r2SCAN+rVV10 predicts that a free-standing (001) film of 5 cation layers cut from non-polar orthorhombic (Pbcn) ZrO2 (indexed on a 5.0 × 5.6 × 5.2 Å cell, bare) (remark: not checked against measurements; the Pbcn crystal isn't quite a minimum) has a cation layer 1–2 spacing (numbering from the higher-E_vac side) of 2.275 angstrom, a cation layer 2–3 spacing (numbering from the higher-E_vac side) of 2.757 angstrom, a cation layer 3–4 spacing (numbering from the higher-E_vac side) of 2.433 angstrom and a cation layer 4–5 spacing (numbering from the higher-E_vac side) of 2.644 angstrom.
r2SCAN+rVV10 predicts that an M-phase (P21/c) HfO2 (-111) film with 8 layers of metal ions and vacuum on both sides (H2O coverage of 4 per 44 Å² on each side) (remark: not checked against measurements) has a separation of cation layers 1 and 2 (layer 1 outermost, mean of the two faces) of 3.128 angstrom, a separation of cation layers 2 and 3 (layer 1 outermost, mean of the two faces) of 3.137 angstrom, a separation of cation layers 3 and 4 (layer 1 outermost, mean of the two faces) of 3.137 angstrom and a separation of cation layers 4 and 5 (layer 1 outermost, mean of the two faces) of 3.136 angstrom.
r2SCAN+rVV10 gives a free-standing (112) film of 8 cation layers cut from tetragonal (P42/nmc) Hf0.5Zr0.5O2 (indexed on a 3.6 × 3.6 × 5.2 Å cell, Hf and Zr in alternate planes, with 3 × (O added as a peroxide) on each face per 37 Å² cell) (remark: not checked against measurements; it may have no barrier to the lower form; only metastable) a cation layer 1–2 spacing (numbering from the higher-E_vac side) of 1.768 angstrom, a cation layer 2–3 spacing (numbering from the higher-E_vac side) of 1.795 angstrom, a cation layer 3–4 spacing (numbering from the higher-E_vac side) of 1.877 angstrom, a cation layer 4–5 spacing (numbering from the higher-E_vac side) of 1.748 angstrom, a cation layer 5–6 spacing (numbering from the higher-E_vac side) of 1.856 angstrom and a cation layer 6–7 spacing (numbering from the higher-E_vac side) of 1.844 angstrom.